## W surface vacancy on C11b WSi$_{2}$(110) with Si/W termination, bulk-terminated surface
RPBE + transition-state theory with r2SCAN vibrations results
remark: the same calculation in r2SCAN missed its lab check on pure metals' adatoms; its lowest form is Si vacancy plus Si on W's site; this ideal face wouldn't be stable in equilibrium
log10 of the defect's own diffusion coefficient in cm²/s at 300 °C (along [-110]): -18.7